DFT results

Zr2Al [I4/mcm] by r²SCAN → shear modulus 49 GPa, Young's modulus 127 GPa
C15 NdMg2(111)/hexagonal Mg(10-10) interface by r2SCAN+rVV10 → work of separation 1.79 J/m², shortest distance across 3.04 Å, contact potential -0.346 eV
P63/mmc NbSe2(0001) on P4/nmm BaHCl(001) by r2SCAN+rVV10 with HSE06 band edges (remark: this method failed a lab check: a barrier's change between two metals on one substrate) → electron barrier 3.77 eV, hole barrier 0.661 eV
I4/mmm In(101) on Pnma BeAl2O4(100) by r2SCAN+rVV10 (remark: this method failed a lab check: work of separation) → work of separation 1.17 J/m²